DFT results

| compound | symmetry | method | result |
|---|---|---|---|
| monoclinic intermetallic Sr₂Mg₂Pd | C2/c | DFT (r2SCAN) | states at the Fermi level per eV per atom of its element (Sr 4d) 0.82; states at the Fermi level per eV per atom of its element (Pd 4d) 0.13 |
| rhombohedral NaMgAl(SO₄)₃ | R3c | DFT (r2SCAN) | distance to the next valence band 0.03 eV |
| tetragonal intermetallic Hf₂Au₃ | P4/nmm | DFT (r2SCAN) | electrons per atom (filled shells, Hf 5d) 3.1; band centre from the Fermi level (filled shells, Hf 5d) -2.75 eV; electrons per atom (filled shells, Au 5d) 9.5; band centre from the Fermi level (filled shells, Au 5d) -5.52 eV |
| orthorhombic silver iron fluoride (Ag₂FeF₅) | Immm | r2SCAN+U | mean electron effective mass 16.00 electron masses |
| YPt3As | I4mm | DFT (r2SCAN) | states at the Fermi level 0.39 per eV per atom |
| V5MnFe6 | Cmmm | DFT (r2SCAN) | volume 12.5 Å³ per atom |
| monoclinic copper cadmium bromide (CuCd₃Br₈) | C2/m | r2SCAN+rVV10 | hole mass (at 4° from the normal to the bc plane) 2.4 m_e; hole mass (along b) 4.3 m_e; hole mass (at 4° from c) 4.4 m_e |
| tetragonal lanthanum ruthenium phosphide (La₃Ru₈P₈) | P4/mmm | DFT (r2SCAN) | colour CIELAB (L*) 73; colour CIELAB (a*) -3; colour CIELAB (b*) 0.00; colour CIELAB (C*) 3 |
| tetragonal intermetallic PdPtIn₂ | P4/mmm | DFT (r2SCAN) | mean Bader basin volume (Pd) 18.2 Å³; mean Bader basin volume (Pt) 21.1 Å³; mean Bader basin volume (In) 15.4 Å³ |
| La3Fe7Ga2 | R-3m | DFT (r2SCAN) | electrons per atom (filled shells, La 5d) 2.6; band centre from the Fermi level (filled shells, La 5d) -2.12 eV; electrons per atom (filled shells, La 4f) 0.2; band centre from the Fermi level (filled shells, La 4f) -1.44 eV; electrons per atom (filled shells, Fe 3d) 6.7; band centre from the Fermi level (filled shells, Fe 3d) -2.50 eV |
| orthorhombic intermetallic Zr₂Zn₃Sn | Fmmm | DFT (r2SCAN) | interband ε2 (0.5 eV) 27; interband ε2 (0.75 eV) 25; interband ε2 (1 eV) 25; interband ε2 (1.25 eV) 25; interband ε2 (1.5 eV) 25; interband ε2 (2 eV) 19 |
| monoclinic intermetallic LaCuZn₁₁ | C2/m | DFT (r2SCAN) | colour CIELAB (L*) 87; colour CIELAB (a*) -2; colour CIELAB (b*) -1; colour CIELAB (C*) 2 |
| monoclinic Ni₂SiP | P2₁/c | DFT (r2SCAN) | formation energy -0.43 eV per atom |
| tetragonal intermetallic Zr₂AgAu | P4mm | DFT (r2SCAN) | reflectance (450 nm) 62 %; reflectance (550 nm) 56 %; reflectance (633 nm) 54 %; reflectance (650 nm) 52 % |
| rhombohedral intermetallic Ce₅Ru₃Al₂ | R3 | DFT (r2SCAN) | calculated band gap 0.00 eV |
| SrCaPbBr6 | P42nm | r2SCAN+rVV10 | volume 36.4 Å³ per atom |